{"compound": "Hf4Ti2C3P3", "space_group": "C2/c", "method": "r2SCAN meta-GGA", "NN Ti–C separation [Å]": 2.24, "NN Hf–C separation [Å]": 2.30, "NN Ti–P separation [Å]": 2.54}
{"compound": "Y2CuIn", "space_group": "P4/mmm", "method": "r2SCAN meta-GGA", "interband ε2 averaged over 800–2500 nm": 19}